DFT results

Compound & Case & Method & Remark & Result \\
\hline
wurtzite Al$_{0.67}$Sc$_{0.33}$N alloyed with La at 4.17% of the cation sites & fully relaxed Al$_{30}$Sc$_{16}$La$_2$N$_{48}$ supercell, one special quasi-random structure & PBEsol & - & clamped static relative permittivity perpendicular to the c axis 10.94; static relative permittivity ε$_r$ along c at constant strain 15.42 \\
N occupying the oxygen site in amorphous 5:1:3 In-Ga-Zn oxide & O site, original bond lengths 1.85 Å (Ga), 1.94 Å (Zn), 1.95 Å (Zn) & r²SCAN & a learned potential made the glass; not checked against measurements, and a related check on crystals missed; a single hole may be bound too weakly; one site in one model & U_eff 0.26 eV \\
monoclinic Ga$_2$O$_3$ & Rh at the Ga position, Wyckoff letter i, multiplicity 4, bonded to 6 O, mean bond length 2.00 Å & r2SCAN with HSE06 band edges & - & 0–0 transition energy for electron capture starting from charge state +1 2.38 eV; reorganisation energy λ for electron capture by a centre of charge +1 0.71 eV; mean phonon energy E$_{ph}$ for capture of an electron by the +1 charge state 79 meV; lower limit on the Huang–Rhys factor for electron capture by a center of charge +1 9.0; classical barrier for nonradiative electron capture in the +1 charge state 1.00 eV; full width at half maximum of the emission band at 300 K for electron capture at charge +1 0.58 eV \\
tricarbonyl(2,3-dimethylbutadiene)ruthenium adsorbed on W(110), with half a layer of O in threefold hollows (2×1) & coverage 0.88 per nm², reacted: split into RuC8H10O2 (on W) and CO (on W), 1 Ru-C bond opened & r2SCAN+rVV10 & not checked against measurements; other products may be lower & reactive adsorption energy from the gas (negative if exothermic) -2.00 eV \\
two-atom system of uncharged Be and Cu in free space & energies in the center-of-mass system, collision at zero impact parameter, lowest state found & scalar-relativistic PBE0 & not checked against measurements & distance of closest approach at 1000 eV 0.2945 Å; distance of closest approach at 3000 eV 0.1791 Å \\
amorphous HfO$_2$ surface with an F coverage of 6.7 nm⁻² & reaction Hf(OCH3)4* → Hf vacancy + Hf(OCH3)4(g) at a top Hf atom (originally bonded to 5 F and 1 O), surface area of 1.19 nm² per cell & r2SCAN+rVV10 & not checked against measurements; one patch of a glass that a learned potential made; the surface is metastable, as it has a lower form & etch product desorption energy 5.44 eV \\
Si(001)-(2×1) with SB steps lacking rebonded edge atoms and H passivation away from the reaction site & reaction SiH3* + H* → SiH2* + H2(g) (elimination from an adsorbed fragment; the group's H leaves with the other site's H) at two neighbouring atoms of a step's edge (Si-SiH3 and Si-H), A = 4.73 nm² per surface cell & rev-vdW-DF2//r2SCAN+rVV10 & not checked against measurements; other bonds change too; the path's product lies well above the lowest & E$_{rxn}$ to fully separated products 2.18 eV; reaction energy, final state = products on the surface before desorption 2.12 eV; product desorption energy 0.05 eV \\
gas-phase ion-pair formation e⁻ + Hf(OtBu)4 → Hf(OtBu)3⁺ + OtBu⁻ + e⁻ & - & r2SCAN-D4//ωB97X-D3(BJ) & not checked against measurements & thermochemical reaction threshold ΔE(0 K) 8.92 eV \\